DFT results

PBE0@PBE run on ε-tellurium(IV) iodide, +2.25% [001] uniaxial strain finished: calculated bandgap = 3.08 eV